Simulation summary

Task: estimate the GGA-PBEsol result for the (110) surface of Sc5Co4Sn [P4/mmm] (4.3 Å film) (remark: doubtful).
Answer: highest spin magnetic moment among all atomic sites 0.843 μ_B

Task: estimate the r²SCAN result for N on the O site (NO) (4-fold site) in monoclinic KLaTi2O6 [No. 12] (1 in 18).
Answer: ΔE_sub 5.30 eV

Q: What does LDA give for a neutral missing Nb atom (Va_Nb) in tetragonal NbVGe2Sb2 [No. 99] (24-atom cell)?
A: The mean density of states in a window of roughly ±0.4 eV centred on EF is 0.432 states/eV per atom.

Task: estimate the r²SCAN result for monoclinic TlGe3SbTe5 [No. 8].
Answer: length of lattice vector a 7.416 Å, b-axis length 4.281 Å and lattice parameter c 19.19 Å

Task: estimate the MACE-MPA-0 (machine-learned potential) result for trigonal K2Sr2Ge2O7 [No. 147].
Answer: average volume per atom 19.7 Å³/atom

Q: What does r²SCAN+D4 give for monoclinic Mg15CuSi8 [No. 8]?
A: The mean density of states in a window of roughly ±0.4 eV centred on EF is 0.216 states/eV per atom.

Task: estimate the r²SCAN result for Sn on the Al site (Sn_Al) in tetragonal V2Ir3Al [No. 123] (1 in 4).
Answer: ΔE_sub 2.59 eV

Task: estimate the r²SCAN result for the tetragonal Sr2MgAg(1 1 0) surface [No. 123] (11.1 Å film).
Answer: avg. NN distance rNN 3.303 Å, slab thickness d between the centres of the outermost atoms 8.602 Å and separation of the closest pair of atoms 3.189 Å

Task: estimate the HSE06 result for the (001) surface of TiVO4 [P21/m] (17.9 Å film).
Answer: CBM depth below vacuum 3.62 eV

Q: What does r²SCAN give for a neutral missing O atom (VO) (site 2 of 7) in triclinic BaCuP2O7 [No. 2] (44-atom cell) (remark: doubtful)?
A: The calculated widest DOS gap near the Fermi level EF is 3.179 eV.

Task: estimate the HSE12s result for the monoclinic Sr6SeTe5(0 1 0) surface [No. 12] (13.9 Å film).
Answer: ionization potential 4.71 eV

Q: What does r²SCAN give for a neutral missing Fe atom (VFe) in tetragonal YNb2Fe2 [No. 139] (25-atom cell, from the pure elements) (remark: doubtful)?
A: The ΔEf is 1.07 eV.

Q: What does SevenNet-l3i5 (machine-learned potential) give for orthorhombic Zr2Zn3Al2Sn [No. 22]?
A: The transverse acoustic velocity vT in polycrystalline form is 2.248 km s⁻¹ and the Debye temperature ΘD from the average sound velocity is 288.4 K.

Q: What does GGA-PBEsol give for Sn on the Ga site (SnGa) in tetragonal Zr2GaSb3 [No. 115] (1 in 4)?
A: The mean density of states in a window of roughly ±0.4 eV centred on EF is 0.361 states/eV per atom.

Q: What does r²SCAN give for Ba on the Sr site (BaSr) in orthorhombic SrCa2ZnN [No. 47] (1 in 6)?
A: The length of lattice vector a is 4.855 Å, the b-axis length is 4.865 Å, the lattice parameter c is 5.342 Å, the average of the 2 shortest interatomic distances from the doping site is 2.780 Å and the relative variation of the volume per atom is 1.225 %.

Q: What does GGA-PBEsol give for hexagonal MgPd3Au3 [No. 176]?
A: The C33 is 255.9 GPa, the C44 is 33.91 GPa, the Poisson's ratio νH in the Hill approximation is 0.365, the longitudinal sound speed in the polycrystalline material is 4.003 km s⁻¹, the transverse acoustic velocity vT in polycrystalline form is 1.848 km s⁻¹ and the Debye temperature ΘD from the average sound velocity is 246.6 K.

Q: What does PET-OMat-S (machine-learned potential) give for CrRu2Pt3 [Amm2]?
A: The formation energy per atom is -0.06 eV per atom.

Q: What does HISS give for a neutral S-on-vanadium antisite defect (S_V) in monoclinic VSnS4 [No. 14] (24-atom cell)?
A: The cell spin magnetic moment is 2.941 μ_B and the highest spin magnetic moment among all atomic sites is 1.691 μ_B.

Q: What does AM05 give for Br substituting for Li in LiLa2FeO6 [R-3] (1 in 4) (remark: not the ground state; doubtful: the moment doesn't fit the electron count, so bands are partly filled on this k-mesh)?
A: The cell spin magnetic moment is 13.48 μ_B and the highest spin magnetic moment among all atomic sites is 2.887 μ_B.

Q: What does r²SCAN give for the cubic TiMo3(1 1 0) surface [No. 225] (11.0 Å film) (remark: doubtful)?
A: The mean density of states in a window of roughly ±0.2 eV centred on EF is 0.848 states/eV per atom.

Task: estimate the r²SCAN result for the tetragonal Nb5Ru3(1 1 0) surface [No. 123] (9.0 Å film).
Answer: vacuum work function 4.20 eV

Task: estimate the HISS result for N on the O site (NO) (site 1 of 3) in orthorhombic FeSeO4 [No. 31] (3.12% N) (remark: not the ground state).
Answer: calculated gap between the highest occupied and lowest unoccupied levels 3.275 eV, cell spin magnetic moment 33 μ_B and highest spin magnetic moment among all atomic sites 3.966 μ_B

Q: What does HISS give for the trigonal CoPd4Ni3(11-20) surface [No. 156] (6.6 Å film)?
A: The calculated E_gap is 0.00 eV.

Task: estimate the HSE06+D3 result for triclinic SnSiAs2S2 [No. 1].
Answer: average volume per atom 26.1 Å³/atom

Q: What does r²SCAN give for Li substituting for Ga in Zr5Co2Ga [I4/mcm] (1 in 4)?
A: The ΔE_sub is 2.27 eV.

Q: What does HSE06 give for the tetragonal Nb6WPd(1 0 0) surface [No. 139] (6.9 Å film)?
A: The calculated E_gap is 0.00 eV.

Q: What does evGW0@PBEsol give for Sc2CrO6 [I-42m]?
A: The calculated E_gap is 4.35 eV.

Q: What does HSEsol give for Mg2CdZnS3Te [Pm] (remark: doubtful: it includes the strain energy of another functional's geometry)?
A: The Cd3ZnS3Te–Mg3ZnS3Te mixing energy (Pm endmembers as reference) is 11.48 meV per atom.

Task: estimate the GGA-PBEsol result for a slab cut parallel to the (100) plane of Lu2Ni2In (about 7 Å thick, with Y for the outermost Lu).
Answer: vacuum work function 3.14 eV

Task: estimate the r²SCAN result for tetragonal In3Te [No. 123].
Answer: average electron speed at the Fermi level 9.453 10⁵ m/s

Q: What does AK13 give for Ru2SbAsS2 [P21] (remark: doubtful)?
A: The electron effective mass m* is 1.77 m0.

Task: estimate the rSCAN result for rhombohedral Ag6AsPS6 [No. 146] (remark: doubtful: it includes the strain energy of another functional's geometry).
Answer: formation energy per atom -0.17 eV per atom